{"compound": "MnVS4", "space_group": "P2/m", "method": "r²SCAN+rVV10", "compression modulus [GPa]": 42}